{"formula": "gaseous GaMe3(NCMe)", "case": "name: (acetonitrile)trimethylgallium", "xc": "G0W0@ωB97X-D3(BJ)//ωB97X-D3(BJ)", "electron binding energy of occupied level 1, numbered downward from the highest with degenerate levels taken together [eV]": 8.8}
{"formula": "Al0.75Sc0.25N:As (wurtzite, 4.17% of anion sites substituted)", "case": "stress-free, one quasi-random Al36Sc12N46As2 cell, lowest unconstrained path found for polarization reversal in 48 formula units", "xc": "DFT-PBEsol", "remark": "not checked against measurements", "ferroelectric switching energy barrier [meV per formula unit]": 76.5}
{"formula": "bare Pd(111) slab", "case": "surface Pd atom (bonded to 9 Pd, and to O of the adsorbate; 0.1 Å above the adsorbate-free surface's top heavy atom) beside intact adsorbed HCOOH, coverage 0.95 per nm²", "xc": "r2SCAN+rVV10", "d_min(Pd–Pd) [angstrom]": 2.77, "largest bonded Pd–Pd distance [angstrom]": 2.81, "surface–adsorbate Pd–O bond length [angstrom]": 2.20}
{"formula": "monoclinic hafnium(IV) oxide", "case": "pair made of hydrogen in an interstitial position and calcium on the hafnium site (H_i–Ca_Hf), net spin 1 μB at charge +2 and 0 μB at charge +1", "xc": "HISS", "remark": "the same atoms are lower as another defect; from an extrapolated curve; such values missed their lab check", "ΔE_rel at q = +2, initial geometry q = +1 [eV]": 1.35, "Huang–Rhys factor S for relaxation in charge state +2 from the geometry of charge state +1": 43}
{"formula": "cleavage by HF with H3PO4 of the Si–N bond of Si(OSiH3)(NH2)2–NHSiH3, a silicon oxynitride cluster, in aqueous medium", "case": "3 further explicit waters, etchant at 1 mol/L, its parts already together, associative path", "xc": "ωB97M-V/C-PCM//B3LYP-D4", "remark": "this method missed its lab check", "relative Gibbs energy of TS1 (Si-F formation, 25 °C, separated reactants taken as zero) [kJ/mol]": 12.1, "ΔG(INT1, adduct) at 25 °C relative to separated reactants [kJ/mol]": -37.4, "ΔG(IM2) relative to isolated reactants (adduct, T = 25 °C) [kJ/mol]": -62.6, "ΔG(TS3, Si–O formation) vs. separated reactants at 25 °C [kJ/mol]": -24.2, "relative Gibbs energy of intermediate 3 (adduct, 25 °C, separated reactants = 0) [kJ/mol]": -53.0, "G_rel of the 4th TS (2 hydrogen transfers, 25 °C, zero at separated reactants) [kJ/mol]": -42.4}
{"formula": "InGaZnO4 glass", "case": "reaction In-O + NH3 → In-NH2 + H-O of one molecule with one In-O bond, at one 2.13 Å bond picked as typical, with the attacked In bonded to 5 O, and the leaving O to 1 Ga, 2 Zn and 1 In at angles of 110°, 114° and 116° to the bond", "xc": "transition-state theory on r2SCAN+rVV10", "remark": "not checked against measurements; a learned potential made the glass; other bonds change too; may be several orders of magnitude too high; the search is unsure in glasses with a metal; includes the molecule's move from another atom, where it may react more easily; rough, as the saddle's unstable mode wasn't resolved; no tunnelling or back reaction", "lg k at 25 °C (rate constant k in s⁻¹, reactant molecule already beside the bond)": -20.6}
{"formula": "α-Al2O3", "sg": "R-3c", "case": "La on Al's site next to La on Al's site, charge -1, spin 1/2, about C1 symmetry, nucleus: La with 9 O at 2.17 to 3.02 Å, part of the defect, 3.29 Å from the atom with the most spin", "xc": "DFT-HSE06", "remark": "hardly checked against measurements for such a metal; the orbital term is left out, and may be large; the isotropic part lacks core polarization", "isotropic hyperfine constant a_iso of ¹³⁹La [MHz]": 225, "anisotropic ¹³⁹La hyperfine coupling constant b (A∥ = a + 2b) [MHz]": 33.2}
{"formula": "bare monoclinic ZrO2(-111)", "case": "N atom (bonded to H, C and Si, and to Zr of the surface; donating an H bond to O) of intact adsorbed SiH2(NHtBu)2, coverage 0.75 per nm²", "xc": "r2SCAN on r2SCAN+rVV10 geometries", "initial-state Bader charge of N (no core hole) [e]": -1.54, "QTAIM charge of N in the presence of the core hole, including the hole's charge [e]": -1.39, "ΔN_Bader of the adsorbate (core-hole state minus ground state, overestimates charge transfer)": 0.21}
{"formula": "a-Al2O3/a-InGaZnO4 stack", "case": "O atom (bonded to 1 H at 0.99 Å and 2 Al at 1.77 to 1.99 Å; bonded to the added H; 4.1 Å into the amorphous Al2O3 from the interface) at an O vacancy with added H (charge +3; 3.4 Å into the amorphous Al2O3 from the interface) in a stack", "xc": "HSE06 ΔSCF", "remark": "atoms' shifts narrowly missed their lab check; one small model of the interface; includes a wider rearrangement of the stack; atoms move off their sites; the passivant doesn't stay bonded at the defect", "ΔBE (O 1s, same atom, with defect minus without) [eV]": 1.75}
{"formula": "a Ge dangling bond (backed by three Ge) near the interface of GeO2 on Ge(001)", "case": "1.5 Å into the Ge from interface 2, total charge 0, reaction: Ge• + H2O → Ge-OH + H", "xc": "LC-ωPBE", "remark": "one path at one site in one model; the end is hardly a minimum; not checked against measurements", "energy of the reaction-path end point relative to the neutral dangling bond and H2O at infinite separation [eV]": 1.44}
{"formula": "barium and tantalum co-doped tetragonal-phase ZrO2 (P42/nmc), at 6.25% and 12.5% of cation sites, respectively", "case": "stress-free, one quasi-random Zr26Ta4Ba2O64 cell", "xc": "r2SCAN+rVV10", "remark": "not checked against measurements; the tetragonal cell is distorted, and is tetragonal only on average", "average high-frequency dielectric constant ε∞": 5.11}
{"formula": "4H-carborundum", "case": "pair made of antisite silicon on the carbon sublattice and gallium on the silicon site (Si_C–Ga_Si), in its lowest form at each charge", "xc": "DD-r2SCAN", "remark": "the pair may not be bound; not checked against measurements", "relaxation volume in charge state -1 with the Fermi level at the valence band maximum [Å³]": 19.4, "ΔV_rel (q = -1, EF = EC) [Å³]": 19.0, "dΔE_f/dε for (001) in-plane biaxial strain (positive in tension), q = -1, εF = 0 at the VBM [meV/%]": -475, "rate of change of the formation energy with uniaxial-stress tensile strain along [100], q = -1, Fermi energy at the valence band edge, lowest value over orientations [meV/%]": -203, "max ∂E_form/∂ε for [100] uniaxial stress, tension positive, maximum taken over orientations, charge state q = -1, εF = VBM [meV/%]": -183}
{"formula": "amorphous In-Ga-Zn oxide (In:Ga:Zn = 3:1:1)", "case": "In atom (bonded to 5 O; 3.05 Å from the defect) at interstitial H (charge -1; as H on metal; nearest metals Zn at 1.9 Å, In at 1.9 Å, In at 2.1 Å, In at 3.1 Å and In at 3.2 Å)", "xc": "DFT-r2SCAN", "remark": "such values missed their lab check, which had only other elements; a learned potential made the glass; usually not the lowest form at this charge; includes a lasting rearrangement of the glass", "indium-115 quadrupolar coupling C_Q [MHz]": -273, "quadrupolar asymmetry parameter ηQ": 0.26}
{"formula": "pre-reaction complex of the gas-phase protolysis NbH3F2 + H2 → NbH4F + HF", "case": "singlet", "xc": "PBE0-D3(BJ)//ωB97X-D3(BJ)", "remark": "not checked against measurements", "relative enthalpy ΔH at 298 K (isolated reactants taken as zero) [kJ/mol]": -4.7}
{"formula": "gaseous GaO2", "case": "name: gallium dioxide", "xc": "binary-encounter-Bethe (BEB) theory on G0W0 levels//ωB97X-D3(BJ)", "remark": "not checked against measurements", "total electron ionization cross section at 12 eV [Å²]": 0.183, "total electron ionization cross section at 15 eV [Å²]": 0.815, "total electron ionization cross section at 20 eV [Å²]": 2.07, "total electron ionization cross section at 30 eV [Å²]": 3.79, "total electron ionization cross section at 50 eV [Å²]": 5.54, "total electron ionization cross section at 70 eV [Å²]": 6.14}
{"formula": "adsorbed Co 6-mer on clean rutile-type TiO2(110)", "case": "lowest heaped or upright form", "xc": "r2SCAN+rVV10", "remark": "depends on the slab's thickness", "shortest Co-Co distance in the cluster [angstrom]": 2.27, "shortest distance to a surface O atom [angstrom]": 1.98, "net Bader charge of the cluster [e]": 2.05, "net Hirshfeld spin moment of the cluster [Bohr magnetons]": 12.2, "cluster adhesion energy referenced to the unrelaxed gas-phase cluster in its supported shape (positive means bound) [eV]": 7.42}
{"formula": "wurtzite GaN", "sg": "P63mc", "case": "Os on Ga's site, charge +3, spin 1, about C3v symmetry, nucleus: Os with 4 N at 1.86 to 1.88 Å, part of the defect and with the most spin", "xc": "PBEsol on HSE06 geometries", "remark": "transition-metal guests' couplings missed their lab check; much of the isotropic part may be the PAW potential's error; the PAW potential made test molecules' isotropic parts too large; the orbital term is left out, and may be large; the isotropic part lacks core polarization", "A_iso(¹⁸⁹Os) [MHz]": -146}
{"formula": "α-cristobalite SiO2(101) with 4.9 OCH3 per nm²", "case": "C atom (in C2H6Ga; bonded to 3 H and Ga; one of 2 alike) of reacted GaMe3 (split into C2H6Ga (on O) and C2H6 (with CH3 from the slab, with no bond to the surface)), coverage 0.61 per nm²", "xc": "r2SCAN on r2SCAN+rVV10 geometries", "remark": "other products may be lower", "initial-state Bader charge of C (no core hole) [e]": -0.45, "QTAIM charge of C in the presence of the core hole, including the hole's charge [e]": -1.22, "ΔN_Bader of the adsorbate (core-hole state minus ground state, overestimates charge transfer)": 0.19, "initial-state C 1s CLS range over like atoms (max − min) [eV]": 0.07}
{"formula": "Mg3CdTe4", "sg": "P-43m", "case": "Cr on Cd's site, an ordered alloy", "xc": "DFT-HSE06", "nearest-neighbor Cr-Te distance (charge state 0) [angstrom]": 2.75, "Δr(Cr) from the lattice site, q = 0 [angstrom]": 0.02, "nearest-neighbor Cr-Te distance (charge state -1) [angstrom]": 2.79, "Δr(Cr) from the lattice site, q = -1 [angstrom]": 0.03}
{"formula": "reaction Ir(C2H4)2(Cp)* → Ir(cyclo[CCHCHCHCH])(C2H4)2* + H* on Ir(111) precovered with 5.6 CO per nm²", "case": "1.61 nm² cell", "xc": "harmonic transition-state theory on r2SCAN+rVV10//rev-vdW-DF2", "remark": "the same calculation in rev-vdW-DF2 missed its lab check on clean surfaces' barriers; any barrier to entering the layer is left out; may be too fast, as any rise to the separated fragments isn't counted", "log10 of the reactive sticking coefficient at 300 °C, neglecting site blocking by the layer": 0.0}
{"formula": "β-Ga2O3", "sg": "C2/m", "case": "Zn on Ga's site next to interstitial Li, charge +1, spin 1/2, on the Ga site with 4 O at a mean 1.84 Å, about C1 symmetry, nucleus: Zn with 4 O at 1.85 to 2.02 Å and 1 Li at 2.27 Å, part of the defect, 1.92 Å from the atom with the most spin", "xc": "DFT-HSE06", "remark": "the isotropic part lacks core polarization", "⁶⁷Zn A-tensor principal value closest to zero [MHz]": -12.8, "principal component of A(⁶⁷Zn) with the second-largest absolute value [MHz]": -12.9, "⁶⁷Zn principal hyperfine coupling constant (largest in magnitude) [MHz]": -16.4}
{"formula": "gaseous CoHCl2", "case": "name: dichlorohydridocobalt", "xc": "G0W0@ωB97X-D3(BJ)//ωB97X-D3(BJ)", "remark": "not checked against measurements", "electron binding energy of occupied level 7, numbered downward from the highest with degenerate levels taken together [eV]": 12.3, "electron binding energy of occupied level 8, numbered downward from the highest with degenerate levels taken together [eV]": 12.6, "electron binding energy of occupied level 9, numbered downward from the highest with degenerate levels taken together [eV]": 12.7, "electron binding energy of occupied level 10, numbered downward from the highest with degenerate levels taken together [eV]": 12.8, "electron binding energy of occupied level 11, numbered downward from the highest with degenerate levels taken together [eV]": 13.5, "electron binding energy of occupied level 12, numbered downward from the highest with degenerate levels taken together [eV]": 14.0}
{"formula": "reaction CH3CH2I* → C2H5* + I* on Ru(0001) precovered with 0.6 p-cymene per nm²", "case": "1.59 nm² cell, cymene: p-cymene", "xc": "harmonic transition-state theory on rev-vdW-DF2", "remark": "this method missed its lab check on clean surfaces' barriers; any barrier to entering the layer is left out", "log10 of the reactive sticking coefficient at 300 °C, neglecting site blocking by the layer": 0.0}
{"formula": "Mn_4 on bare wz-ZnO(10-10)", "case": "unreacted with the surface", "xc": "r2SCAN+rVV10", "remark": "this method missed its lab check; rests on an intact structure that is metastable against reacting with the surface; the flat form isn't level", "total energy difference, heaped or upright configuration minus flat-lying configuration [eV]": -0.11}